DFT results

crystal  symmetry  functional  remark  ΔEf [eV/atom]
Zr4N3  I4/mmm  LDA  doubtful: it includes the strain energy of another functional's geometry  -2.1